Simulation summary

We ran DFT-PBE on titanium (Ti) in P6/mmm (biaxial ε∥ = +0.8%, (11-20) plane) (remark: without LO-TO splitting) and found that its top zone-centre optical mode is 211 cm-1.
We ran SevenNet-0 (machine-learned potential) on dinickel silicide (Ni2Si) in I4/mmm (fixed Pt2Si cell) (remark: doubtful; without LO-TO splitting) and found that its top zone-centre optical mode is 229 cm-1.
We ran SevenNet-0 (machine-learned potential) on W2MoCrN4 in P-3m1 (remark: without LO-TO splitting) and found that its top zone-centre optical mode is 575 cm-1.
We ran PET-OMat-S (machine-learned potential) on ordered Ga0.5Al0.5N in Pmc2_1 (remark: without LO-TO splitting) and found that its top zone-centre optical mode is 701 cm-1.
When FeSi-type RuSi in P213 is calculated with DFT-PBEsol (remark: without LO-TO splitting), the top zone-centre optical mode is 447 cm-1.
When SnOS in P213 is calculated with PET-MAD-S 1.6 (machine-learned potential) (remark: without LO-TO splitting), the top zone-centre optical mode is 535 cm-1.
When BeZn2S2Se in P3m1 is calculated with DFT-PBE (remark: without LO-TO splitting), the top zone-centre optical mode is 569 cm-1.
We ran PET-OMat-S (machine-learned potential) on Cd5S2Se2Te in I-4m2 (-4.5% uniaxial strain along [001], other dimensions held) (remark: without LO-TO splitting) and found that its top zone-centre optical mode is 267 cm-1.